Calculated properties

- CrVO4-type AlPO4: r2SCAN shifted to the HSE06 gap refractive index n along [100] at λ = 589 nm 1.66, refractive index along the b axis at 589 nm 1.66, RI at 589 nm (along c) 1.68; vs measured: AlPO4 (phase not stated): refractive index 1.5369 (single crystal, at 400 nm, in the basal plane, 298 K), refractive index 1.5465 (single crystal, at 400 nm, along c, 298 K)